When Ba4Pd3 (I-43d) is calculated with r2SCAN, the average Ba Bader charge is 1.11 e and the average Pd Bader charge is -1.48 e.

We ran r2SCAN on AgZrF6 (P-1) and found that its average Ag Bader charge is 1.37 e, its average Zr Bader charge is 2.89 e and its average F Bader charge is -0.71 e.

We ran r2SCAN on PaCr2B6 (Immm) and found that its average Pa Bader charge is 1.72 e, its average Cr Bader charge is 0.90 e and its average B Bader charge is -0.59 e.

We ran r2SCAN+rVV10 on Tl2PbUSe4 (P2/m) and found that its average Tl Bader charge is 0.56 e, its average Pb Bader charge is 0.94 e, its average U Bader charge is 1.95 e and its average Se Bader charge is -1.00 e.

We ran r2SCAN on SrIrIn (C2/m) and found that its average Sr Bader charge is 1.35 e, its average Ir Bader charge is -1.36 e and its average In Bader charge is 0.01 e.

When Ba2Pd2Cu (C2/c) is calculated with r2SCAN, the average Ba Bader charge is 1.14 e, the average Pd Bader charge is -0.94 e and the average Cu Bader charge is -0.40 e.

When YFe5 (F-43m) is calculated with r2SCAN, the average Y Bader charge is 1.50 e and the average Fe Bader charge is -0.30 e.

When Ca2TiPt3Ge4 (P-4m2) is calculated with r2SCAN, the average Ca Bader charge is 1.44 e, the average Ti Bader charge is 1.37 e, the average Pt Bader charge is -1.31 e and the average Ge Bader charge is -0.08 e.

We ran r2SCAN+rVV10 on NpIBrF (R3m) and found that its average Np Bader charge is 2.07 e, its average I Bader charge is -0.59 e, its average Br Bader charge is -0.66 e and its average F Bader charge is -0.82 e.

When Sc3Ag4Al2 (C2/m) is calculated with r2SCAN, the average Sc Bader charge is 1.53 e, the average Ag Bader charge is -1.43 e and the average Al Bader charge is 0.56 e.

We ran r2SCAN on CrNiPt3 (Cmcm) and found that its average Cr Bader charge is 1.15 e, its average Ni Bader charge is 0.31 e and its average Pt Bader charge is -0.49 e.

When CaCuScTe3 (Cmcm) is calculated with r2SCAN+rVV10, the average Ca Bader charge is 1.49 e, the average Cu Bader charge is 0.13 e, the average Sc Bader charge is 1.69 e and the average Te Bader charge is -1.10 e.

We ran r2SCAN on NbCo5 (Cmmm) and found that its average Nb Bader charge is 1.15 e and its average Co Bader charge is -0.23 e.

When Mn3In2Cl8 (C2/m) is calculated with r2SCAN+U+rVV10, the average Mn Bader charge is 1.46 e, the average In Bader charge is 0.82 e and the average Cl Bader charge is -0.75 e.

We ran r2SCAN+rVV10 on ordered K0.5Na1.5Al2Se3 (C2/m) and found that its average K Bader charge is 0.82 e, its average Na Bader charge is 0.86 e and its average Se Bader charge is -1.57 e.

When Nb5Mn4P4 (I4/m) is calculated with r2SCAN, the average Nb Bader charge is 0.98 e, the average Mn Bader charge is 0.29 e and the average P Bader charge is -1.52 e.

We ran r2SCAN on ZrAuGa (P-6m2) and found that its average Zr Bader charge is 1.66 e, its average Au Bader charge is -1.49 e and its average Ga Bader charge is -0.17 e.

When Gd6C3Cl5 (C2/m) is calculated with r2SCAN, the average Gd Bader charge is 1.73 e, the average C Bader charge is -2.16 e and the average Cl Bader charge is -0.78 e.

We ran r2SCAN on V2Fe3Ge2 (R3m) and found that its average V Bader charge is 1.06 e, its average Fe Bader charge is -0.48 e and its average Ge Bader charge is -0.34 e.

We ran r2SCAN on Sr3PtAl3Ge2 (P-62m) and found that its average Sr Bader charge is 1.30 e, its average Pt Bader charge is -3.03 e, its average Al Bader charge is 0.85 e and its average Ge Bader charge is -1.72 e.

When Fe6NiPt (Cmmm) is calculated with r2SCAN, the average Fe Bader charge is 0.27 e, the average Ni Bader charge is -0.34 e and the average Pt Bader charge is -1.29 e.

When Ca3Mg2Ag6 (Im-3m) is calculated with r2SCAN, the average Ca Bader charge is 1.30 e, the average Mg Bader charge is 1.18 e and the average Ag Bader charge is -1.04 e.

When TaPd12In3 (P4/mmm) is calculated with r2SCAN, the average Ta Bader charge is 1.65 e, the average Pd Bader charge is -0.34 e and the average In Bader charge is 0.83 e.

We ran r2SCAN on Sr2Ir4GeSb3 (P-4m2) and found that its average Sr Bader charge is 1.41 e, its average Ir Bader charge is -1.06 e, its average Ge Bader charge is 0.28 e and its average Sb Bader charge is 0.37 e.